Calculated properties

| Crystal | Space group | Case | Method | Remark | Result |
|---|---|---|---|---|---|
| ordered Na0.5Li0.5S | P6_3/mmc | - | WC | - | energy of formation -0.98 eV per atom |
| Li2MgZrO4 | I-4m2 | +0.8% uniaxial strain along [001] | r²SCAN | - | volume 10.0 Å³ per atom |
| Mo2W2Se3Te5 | P3m1 | uniaxial strain ε = +1% along [0001] | rev-vdW-DF2 | - | volume 23.7 Å³ per atom |
| ZnSiN2 | R3m | at 9 GPa | PBEsol+D3 | - | volume 9.9 Å³ per atom |
| B2 CoSi | - | ε_biax = +1.2% in the (111) plane | GGA-PBE | - | volume 10.9 Å³ per atom |
| CdCaS2O8 | Amm2 | uniaxial strain ∥ [100]: +2.4%, transverse dimensions constant | SevenNet-0 (machine-learned potential) | - | energy relative to the unstrained cell 2.875 meV/atom; uniaxial stress, positive in tension 2.776 GPa |
| TiVW2N2 | C2221 | - | GGA-PBEsol | - | density of states within about 0.4 eV of the Fermi level 0.444 states/eV per atom |
| Sc5Y3N8 | Cmm2 | - | PET-MAD-S 1.6+D3(BJ) (machine-learned potential) | - | energy of formation -2.16 eV per atom |
| B2 TiPt | Pm-3m | - | r²SCAN | doubtful: the cell is unstable against strain in DFT | elastic constant C11 171.5 GPa; elastic constant C12 216.6 GPa; elastic constant C44 49.81 GPa |
| Zn2CdMg3O6 | P3m1 | (0001) biaxial strain, ε∥ = +2%, ε⊥ = 0 | GGA-PBE | - | mean distance to the nearest neighbour 2.031 Å; shortest distance from Cd to its first shell of neighbours 2.183 Å; longest distance from Cd to its first shell of neighbours 2.294 Å |
| VZrCaSrO6 | Pmmm | - | DFT-LDA | - | density of states within about 0.2 eV of the Fermi level 0.272 states/eV per atom; spin polarisation near the Fermi level 78.92 %; largest spin moment on one atom 0.783 μB |
| ReWS4 | P-6m2 | at 6 GPa | rev-vdW-DF2 | - | net moment 0.00 μB per atom |